With r2SCAN + Boltzmann transport with a constant mean free path, we obtain for LiMo<sub>6</sub>S<sub>8</sub> (R-3, #148) (r2SCAN structure) (remark: not checked against measurements) a transverse orbital magnetoresistance ratio averaged over three axes for field times mean free path of 100 T nm of 2.4 %, a transverse orbital magnetoresistance ratio averaged over three axes for field times mean free path of 1000 T nm of 52 %, a longitudinal orbital magnetoresistance Δρ/ρ at Bℓ = 100 T nm, averaged over three axes of 1.6 % and a longitudinal orbital magnetoresistance Δρ/ρ at Bℓ = 1000 T nm, averaged over three axes of 31 %.

Calculations on B2 RuTi (r2SCAN structure) with r2SCAN + Boltzmann transport with a constant mean free path (remark: not checked against measurements) yield a transverse orbital magnetoresistance ratio averaged over three axes for field times mean free path of 100 T nm of 0.49 %, a transverse orbital magnetoresistance ratio averaged over three axes for field times mean free path of 1000 T nm of 31 %, a longitudinal orbital magnetoresistance Δρ/ρ at Bℓ = 100 T nm, averaged over three axes of 0.031 % and a longitudinal orbital magnetoresistance Δρ/ρ at Bℓ = 1000 T nm, averaged over three axes of 0.67 %.